DFT results

Within HSE06 on r2SCAN geometries, a Zn atom (bonded to 4 O and 1 H; to 5 O without the defect; 1.86 Å from the defect) at an O vacancy holding one H (charge +1; as H on metal; the missing O was bonded to 2 Ga and 1 Zn; nearest metals Ga at 1.7 Å, Zn at 2.1 Å, Ga at 2.8 Å, Zn at 2.9 Å and In at 3.4 Å) in amorphous In-Ga-Zn oxide (In:Ga:Zn = 2:1:2) (remark: such values missed their lab check; a learned potential made the glass; includes a lasting rearrangement of the glass) is found to have a quadrupole coupling C_Q of ⁶⁷Zn of 12.4 MHz.
Within HSE06 on r2SCAN geometries, a Zn atom (bonded to 4 O; to 5 O without the defect; 3.19 Å from the defect) at an O vacancy (charge 0; the missing O was bonded to 1 In and 3 Zn; nearest metals Zn at 1.7 Å, In at 1.8 Å, Zn at 2.1 Å, Zn at 2.2 Å and Zn at 3.2 Å) in amorphous ternary oxide containing indium and zinc in a mole ratio of 1 to 5 (remark: such values missed their lab check; a learned potential made the glass; includes a lasting rearrangement of the glass) is found to have a quadrupole coupling C_Q of ⁶⁷Zn of 47.4 MHz.
Within LAK on r2SCAN geometries, a Zn atom (bonded to 4 O; 2.63 Å from the defect) at interstitial H (charge +1; as a hydroxyl; nearest metals Zn at 2.5 Å, Ga at 2.5 Å, Ga at 2.6 Å, Zn at 2.6 Å and Ga at 2.7 Å) in amorphous In-Ga-Zn oxide (In:Ga:Zn = 1:4:1) (remark: such values missed their lab check; a learned potential made the glass) is found to have a quadrupole coupling C_Q of ⁶⁷Zn of -22.9 MHz.
A Zn atom (with a share of the trapped electrons; neighbours O at 2.02, 2.06 and 2.10 Å; nearest metal Ga at 2.71 Å; 1.48 Å from the defect) at an O vacancy (charge 0; the missing O was bonded to 2 In, 1 Ga and 1 Zn; nearest metals Zn at 1.5 Å, Ga at 1.7 Å, In at 2.2 Å, In at 2.7 Å and In at 3.2 Å) in non-crystalline In–Ga–Zn oxide with [In]:[Ga]:[Zn] = 3:2:1 was studied in r2SCAN (remark: such values missed their lab check; a learned potential made the glass), where its quadrupole coupling C_Q of ⁶⁷Zn equals 10.9 MHz and its field-gradient asymmetry η equals 0.45.
A Zn atom (bonded to 4 O; 2.44 Å from the defect) at interstitial H (charge +1; as a hydroxyl; nearest metals Zn at 2.4 Å, Zn at 2.5 Å, Ga at 2.6 Å, Zn at 2.7 Å and Ga at 3.4 Å) in amorphous ternary oxide containing gallium and zinc in a mole ratio of 1 to 2 was studied in r2SCAN (remark: such values missed their lab check; a learned potential made the glass; includes a lasting rearrangement of the glass), where its quadrupole coupling C_Q of ⁶⁷Zn equals -5.1 MHz and its field-gradient asymmetry η equals 0.53.
A Zn atom (bonded to 4 O; 3.39 Å from the defect) at an O vacancy (charge +2; the missing O was bonded to 2 In and 2 Zn; nearest metals Zn at 2.1 Å, Zn at 2.2 Å, In at 2.3 Å, In at 2.8 Å and In at 3.3 Å) in amorphous ternary oxide containing indium and zinc in a mole ratio of 1 to 1 was studied in LAK on r2SCAN geometries (remark: such values missed their lab check; a learned potential made the glass), where its quadrupole coupling C_Q of ⁶⁷Zn equals 17.5 MHz.
A Zn atom (bonded to 3 O and 1 H; to 4 O without the defect; 1.87 Å from the defect) at an O vacancy with one H 2.8 Å away (charge -1; as H on metal; the missing O was bonded to 2 In, 1 Ga and 1 Zn; the metals nearest to the vacant site are In at 1.5 Å, In at 2.1 Å, Zn at 2.2 Å, Ga at 2.2 Å and Ga at 3.4 Å) in non-crystalline In–Ga–Zn oxide with [In]:[Ga]:[Zn] = 3:1:2 was studied in LAK on r2SCAN geometries (remark: such values missed their lab check; a learned potential made the glass; metals trap two of the electrons, and in HSE06 such forms are almost never as stable as charge +1), where its quadrupole coupling C_Q of ⁶⁷Zn equals 35.4 MHz.
A Zn atom (bonded to 4 O at 1.88 to 2.03 Å) in amorphous ternary oxide containing gallium and zinc in a mole ratio of 2 to 1 (quenched sample no. 6, free of defects) was studied in r2SCAN (remark: such values missed their lab check; a learned potential made the glass), where its quadrupole coupling C_Q of ⁶⁷Zn equals -23.1 MHz and its field-gradient asymmetry η equals 0.30.
Within HSE06 on r2SCAN geometries, a Zn atom (bonded to 4 O at 1.90 to 2.02 Å) in amorphous In-Zn oxide (In:Zn = 1:2) (defect-free, quenched sample 3) (remark: such values missed their lab check; a learned potential made the glass) is found to have a quadrupole coupling C_Q of ⁶⁷Zn of -10.8 MHz.
A Zn atom (bonded to 4 O; 3.63 Å from the defect) at an O vacancy holding one H (charge -1; as H on metal; the missing O was bonded to 2 In and 2 Zn; nearest metals Zn at 2.1 Å, In at 2.2 Å, In at 2.3 Å, Zn at 2.8 Å and Zn at 3.0 Å) in amorphous ternary oxide containing indium and zinc in a mole ratio of 1 to 3 was studied in r2SCAN (remark: such values missed their lab check; a learned potential made the glass; it may ionize in a larger cell; metals trap two of the electrons, and in HSE06 such forms are almost never as stable as charge +1), where its quadrupole coupling C_Q of ⁶⁷Zn equals 22.3 MHz and its field-gradient asymmetry η equals 0.18.
A Zn atom (with a share of the trapped electrons; neighbours O at 1.95, 2.10 and 2.12 Å; nearest metal Zn at 2.51 Å; 2.79 Å from the defect) at interstitial H (charge -1; as a hydroxyl; nearest metals Zn at 2.4 Å, Zn at 2.4 Å, Zn at 2.5 Å, Ga at 2.6 Å and Zn at 2.8 Å) in amorphous ternary oxide containing gallium and zinc in a mole ratio of 1 to 5 was studied in LAK on r2SCAN geometries (remark: such values missed their lab check; a learned potential made the glass; metals trap two of the electrons, and in HSE06 such forms are almost never as stable as charge +1), where its quadrupole coupling C_Q of ⁶⁷Zn equals 19.3 MHz and its field-gradient asymmetry η equals 0.44.
A Zn atom (bonded to 4 O; 3.27 Å from the defect) at interstitial H (charge -1; as a hydroxyl; nearest metals Zn at 2.5 Å, Zn at 2.5 Å, In at 2.7 Å, Zn at 2.7 Å and Zn at 2.8 Å) in non-crystalline In–Ga–Zn oxide with [In]:[Ga]:[Zn] = 1:1:4 was studied in HSE06 on r2SCAN geometries (remark: such values missed their lab check; a learned potential made the glass; metals trap two of the electrons, and in HSE06 such forms are almost never as stable as charge +1; includes a lasting rearrangement of the glass), where its quadrupole coupling C_Q of ⁶⁷Zn equals 11.5 MHz.